{"compound": "amorphous HfO2 with 6.7 OH per nm²", "system": "surface Hf atom (bonded to 6 O, and to S of the adsorbate; 3.3 Å below the adsorbate-free surface's top heavy atom) beside intact adsorbed MeSH, coverage 0.84 per nm²", "method": "HSE06 ΔSCF on r2SCAN+rVV10 geometries", "remark": "its lab check passed, but had no case like this; one small patch, and a learned potential made the glass; less sure for a transition metal in a compound", "core-level Hf 4f7/2 binding-energy shift (relative to the substrate's own line) [eV]": 0.22}